* hydroxylated monoclinic HfO2(001), with 7.6 bridging OH per nm², band of the antisymmetric Hf-O stretch of OH bonded to two Hf (4 modes per cell) at the reacting site after the step O-H* + MoO2Cl2 → O-MoO2Cl* + HCl, 1.1 nm² cell: r2SCAN+rVV10 (remark: such values missed their lab check in r2SCAN+rVV10; the product may have lower forms; less sure, as it couples to atoms that were held) harmonic wavenumber (intensity-weighted mean) 519 cm-1, harmonic wavenumber with D in place of H 507 cm-1
* α-cristobalite SiO2(101) with 4.9 single silanols per nm², band of the Si-O stretch of OH bonded to Si (mixed with the bend of OH bonded to Si; motion of the slab's own bonds; 5 modes per cell) at the reacting site before the step Zn-O-H* + HfCl4 → Zn-O-HfCl3* + HCl (earlier: ZnMe2 binds at O-H and loses Me as CH4, then H2O replaces the grafted group's Me with OH, releasing CH4), 1.6 nm² cell: rev-vdW-DF2 (remark: such values missed their lab check in r2SCAN+rVV10) harmonic wavenumber (intensity-weighted mean) 902 cm-1
* β-Si₃N₄(10-10) functionalized with NH₂ at 4.5/nm² and NH at 4.5/nm², gain peak (mostly the scissor of NH2 bonded to Hf and Si) in the infrared difference spectrum (after less before, reacting groups only, field normal to the surface, 20 cm-1 line width) of the step N-H* + HfCl4 → N-HfCl3* + HCl, 1.3 nm² surface cell: r2SCAN+rVV10 (remark: such values missed their lab check in r2SCAN+rVV10; the product may have lower forms) harmonic wavenumber 1604 cm-1
* bare Mo(110), band of the symmetric Mo-N stretch of N bonded to two C and two Mo (mixed with the motion of the slab's own bonds; one mode per cell) at the reacting site before the step NMe2* → NMe* + CH3* (earlier: NMe2 is adsorbed alone), 1.1 nm² cell: r2SCAN+rVV10 (remark: such values missed their lab check in r2SCAN+rVV10) harmonic wavenumber 317 cm-1, harmonic wavenumber with D in place of H 293 cm-1
* amorphous InGaZnO₄ with 6.9 OH/nm², band of the bend of OH bonded to Ga and In (the higher in wavenumber of 2 such; one mode per cell) at the reacting site after the step O-H* + TiCl4 → O-TiCl3* + HCl, 1.2 nm² surface cell: DFT (PBEsol) (remark: such values missed their lab check in r2SCAN+rVV10; one small patch, and a learned potential made the glass; the product may have lower forms) harmonic wavenumber 1004 cm-1
* uncovered (0001) face of ruthenium, band of the symmetric N-C stretch of CH3 bonded to N (4 modes per cell) at the reacting site after the step Ti(NMe2)4 → Ti(NMe2)3* + NMe2*, 1.0 nm² surface cell: rev-vdW-DF2 (remark: such values missed their lab check in r2SCAN+rVV10; the product may have lower forms) harmonic wavenumber (intensity-weighted mean) 924 cm-1
* clean (100) face of silicon with p(2×2)-ordered buckled dimers, band of the skeletal bend at CH bonded to two C and Hf (the lower in wavenumber of 2 such; 2 modes per cell) at the reacting site after the step HfCp(NMe2)3 → Hf(C5H5)(NMe2)2* + NMe2*, 1.2 nm² surface cell: rev-vdW-DF2 (remark: the product may have lower forms) harmonic wavenumber (intensity-weighted mean) 600 cm-1